Simulation summary

[r²SCAN] bct elemental tin (space group I4/mmm), -2.4% biaxial strain in the (110) plane: out-of-plane strain ε_⊥ for the (110) orientation = 3.804 %
[rigid-ion Morse (force field)] titanium orthosilicate (TiSiO4) (space group I-4): atomic volume = 20.0 Å³ per atom